Calculated properties

| Compound | Symmetry | Functional | Result | lab value |
|---|---|---|---|---|
| TlErF<sub>4</sub> | Cmcm | r2SCAN | m<sub>h</sub>* along a 3.8 m_0; m<sub>h</sub>* (∥ c) 6.0 m_0; m<sub>h</sub>* along b 14 m_0 | - |
| Mn(NH<sub>3</sub>)<sub>2</sub>F<sub>2</sub> | C2/m | r2SCAN+U+rVV10 | m<sub>h</sub> at 9° to [100] 1.4 m_0; hole effective mass m<sub>h</sub>* at 9° from the (001) normal 6.5 m_0 | - |
| La2Th2S7 | Imm2 | r2SCAN | m<sub>h</sub>* along b 0.36 m_0; m<sub>h</sub>* along a 0.69 m_0; m<sub>h</sub>* (∥ c) 2.6 m_0 | - |
| LaAgTa<sub>2</sub>O<sub>7</sub> | I-4m2 | r2SCAN | m<sub>h</sub> (∥ ab) 6.4 m_0; m<sub>h</sub>* (∥ c) 11 m_0 | - |
| RbFeO2 | Pbca | r2SCAN+U | m<sub>h</sub>* (∥ c) 12 m_0; m<sub>h</sub>* along a 16 m_0 | - |
| K<sub>4</sub>ICl<sub>3</sub> | Cmmm | r2SCAN+rVV10 | m<sub>h</sub>* (∥ c) 0.65 m_0 | - |
| C<sub>18</sub>H<sub>20</sub>CoN<sub>4</sub>O<sub>6</sub> | P-1 | r2SCAN+rVV10 | hole effective mass along a direction 3° from [101] 24 m_0 | - |
| Ca<sub>2</sub>ZrTiN<sub>4</sub> | P2/m | r2SCAN | m<sub>h</sub> at 8° to [100] 0.32 m_0; m<sub>h</sub>* along b 0.45 m_0; hole effective mass m<sub>h</sub>* at 8° from the (001) normal 0.95 m_0 | - |
| TiO2-II | Pbcn | r2SCAN | m<sub>h</sub>* along a 0.78 m_0; m<sub>h</sub>* (∥ c) 3.0 m_0; m<sub>h</sub>* along b 4.3 m_0 | TiO2 (anatase, I41/amd): hole mass = 0.8 m_e (298 K), hole mass = 0.8 m_e |
| P<sub>3</sub>TeO<sub>9</sub> | Cc | r2SCAN | m<sub>h</sub>* along b 19 m_0; hole effective mass along a direction 13° from [101] 24 m_0; hole effective mass along a direction 8° from [10−1] 49 m_0 | - |
| Ag<sub>2</sub>InGaS<sub>4</sub> | I-4 | r2SCAN | m<sub>h</sub> (∥ ab) 1.3 m_0; m<sub>h</sub>* (∥ c) 0.74 m_0 | - |
| SrAgNiF6 | P21/c | r2SCAN+U | hole effective mass along a direction 10° from [10−1] 1.5 m_0; m<sub>h</sub>* along b 2.3 m_0; hole effective mass along a direction 13° from [101] 9.2 m_0 | - |
| Dy2OSeF2 | P63/m | r2SCAN | m<sub>h</sub> (∥ ab) 20 m_0; m<sub>h</sub>* (∥ c) 0.44 m_0 | - |
| BaSr<sub>2</sub>(AsO<sub>4</sub>)<sub>2</sub> | R-3m | r2SCAN | m<sub>h</sub> (∥ ab) 8.3 m_0; m<sub>h</sub>* (∥ c) 3.1 m_0 | - |
| C<sub>5</sub>H<sub>8</sub>O<sub>7</sub>P<sub>2</sub>S<sub>2</sub> | C2/c | r2SCAN+rVV10 | hole effective mass at 3° from the c axis 1.6 m_0; effective hole mass along a direction tilted 3° from the normal to the b–c plane 4.2 m_0; m<sub>h</sub>* along b 12 m_0 | - |
| Na<sub>3</sub>SmMn<sub>3</sub>O<sub>3</sub>(AsO<sub>4</sub>)<sub>3</sub> | P6<sub>3</sub>/m | r2SCAN+U | m<sub>h</sub> (∥ ab) 23 m_0; m<sub>h</sub>* (∥ c) 2.2 m_0 | - |
| Rb<sub>2</sub>KWCl<sub>8</sub> | P-1 | r2SCAN+U+rVV10 | hole effective mass along [1−1−1] 3.0 m_0; m<sub>h</sub> at 20° to [100] 12 m_0; hole effective mass along a direction 15° from [01−1] 38 m_0 | - |
| Ba<sub>2</sub>PaN<sub>3</sub> | C2/m | r2SCAN | hole effective mass along a direction 3° from [10−1] 0.46 m_0; hole effective mass along [101] 1.2 m_0; m<sub>h</sub>* along b 1.4 m_0 | - |
| LiCaP<sub>3</sub>O<sub>9</sub> | P-1 | r2SCAN | hole effective mass at 17° from the b axis 5.5 m_0; effective hole mass along a direction tilted 23° from the normal to the b–c plane 9.1 m_0; hole effective mass m<sub>h</sub>* at 16° from the (001) normal 30 m_0 | - |
| BaLaNiS3 | No. 63 | r2SCAN+rVV10 | m<sub>h</sub>* along a 1.1 m_0; m<sub>h</sub>* (∥ c) 3.2 m_0; m<sub>h</sub>* along b 12 m_0 | - |
| RbNaZn<sub>2</sub>P<sub>2</sub> | P-3m1 | r2SCAN | m<sub>h</sub> (∥ ab) 0.31 m_0; m<sub>h</sub>* (∥ c) 9.6 m_0 | - |
| potassium strontium orthophosphate (KSrPO<sub>4</sub>) | Pnma | r2SCAN | m<sub>h</sub>* along b 2.8 m_0; m<sub>h</sub>* (∥ c) 4.2 m_0; m<sub>h</sub>* along a 7.2 m_0 | - |
| RbCuMoBr<sub>6</sub> | C2 | r2SCAN+U+rVV10 | m<sub>h</sub>* along a 7.3 m_0; m<sub>h</sub>* along b 50 m_0 | - |
| Mg<sub>2</sub>CoBr<sub>6</sub> | P-31m | r2SCAN+U+rVV10 | m<sub>h</sub> (∥ ab) 6.4 m_0; m<sub>h</sub>* (∥ c) 13 m_0 | - |
| Mn<sub>2</sub>InPaO<sub>6</sub> | R3 | r2SCAN+U | m<sub>h</sub> (∥ ab) 4.5 m_0; m<sub>h</sub>* (∥ c) 6.3 m_0 | - |
| CsBiSe<sub>2</sub> | R3m | r2SCAN+rVV10 | m<sub>h</sub> (∥ ab) 1.3 m_0; m<sub>h</sub>* (∥ c) 4.2 m_0 | - |
| Hg<sub>3</sub>ZnCl<sub>8</sub> | R-3m | r2SCAN+rVV10 | m<sub>h</sub> (∥ ab) 2.3 m_0; m<sub>h</sub>* (∥ c) 2.4 m_0 | - |
| CsNaTlBr3 | P21/m | r2SCAN+rVV10 | m<sub>h</sub>* along b 1.8 m_0; m<sub>h</sub>* along a 3.9 m_0; hole effective mass perpendicular to the ab plane 15 m_0 | - |
| indium oxide fluoride (InOF) | Pbcm | r2SCAN | m<sub>h</sub>* along b 0.66 m_0; m<sub>h</sub>* (∥ c) 2.6 m_0 | - |
| Ba6Rh2AsBr3 | C2/m | r2SCAN+rVV10 | m<sub>h</sub> at 4° to [100] 2.0 m_0; m<sub>h</sub>* along b 2.4 m_0; hole effective mass m<sub>h</sub>* at 4° from the (001) normal 21 m_0 | - |
| tavorite-type iron(III) hydroxide sulfate | - | r2SCAN+U | hole effective mass at 4° from the c axis 1.5 m_0; effective hole mass along a direction tilted 4° from the normal to the b–c plane 3.3 m_0; m<sub>h</sub>* along b 9.3 m_0 | - |
| Cu2RuO5 | P4mm | r2SCAN+rVV10 | m<sub>h</sub> (∥ ab) 0.35 m_0 | - |